{"formula": "monoclinic zirconium tungstate", "sg": "P2_1/m", "xc": "r2SCAN+rVV10", "ρ [g/cm³]": 6.53, "energy above the lowest-energy combination of other phases [meV per atom]": 120, "cohesive energy [eV/atom]": 6.76, "electronic density of states at the Fermi level N(E_F) [per eV per atom]": 0.08, "experiment": "ZrW2O8 (P213): density 5.072 g/cm³"}
{"formula": "orthorhombic Cd3HgTe4", "sg": "Amm2", "case": "(011) surface", "xc": "r2SCAN+rVV10", "γ_surf [J m-2]": 0.20}